r²SCAN+rVV10 run on polar orthorhombic ZrO2 (space group Pca2_1) with 6.25% of the cations replaced by Y and 6.25% by Ta, (001) film at +2% biaxial strain, one quasi-random Zr28Y2Ta2O64 cell (remark: not checked against measurements) finished: εr^S (static, mean) = 28.2, static relative permittivity εr along the film normal at constant strain = 29.7, average high-frequency dielectric constant ε∞ = 5.03, static dielectric constant along the long a axis at fixed strain = 22.6, κ along b (static, fixed strain) = 32.5, static dielectric constant parallel to the polarization axis c at constant strain = 29.7
r²SCAN run on m-phase HfO2 (P21/c) containing magnesium at 6.25% and tantalum at 12.5% of all cations, stress-free, one quasi-random Hf26Ta4Mg2O64 cell finished: εr^S (static, mean) = 18.5, ε_min^S (static, smallest principal value) = 15.2, median principal value of the static relative permittivity tensor, constant strain = 19.1, largest principal static dielectric constant at fixed strain = 21.1
LDA run on vacancy-compensated Lu-doped Pca2₁ ZrO2, Lu on 6.25% of cation sites and vacancies on 1.56% of O sites, (001) film at -2% biaxial strain, one quasi-random Zr30Lu2O63 cell (remark: not checked against measurements) finished: εr^S (static, mean) = 23.7, static relative permittivity εr along the film normal at constant strain = 27.4, average high-frequency dielectric constant ε∞ = 5.42, static dielectric constant along the long a axis at fixed strain = 19.7, κ along b (static, fixed strain) = 24.1, static dielectric constant parallel to the polarization axis c at constant strain = 27.4
r²SCAN+rVV10 with PBEsol's Born charges and ε∞ run on anatase TiO2 with 1 Ca for Ti and 2 interstitial H in 8 formula units, lowest arrangement found, stress-free, space group P1, the ideal anatase cell's axes a ≤ b, single domain at 0 K and fixed strain (remark: this method missed its lab check; the cell is polar, so this may be a frozen ferroelectric's response) finished: mean static dielectric constant ε0 = 33.4, total (electronic + ionic) dielectric constant along a = 35.5, εb(0) = 42.5, static k value in the c direction = 22.2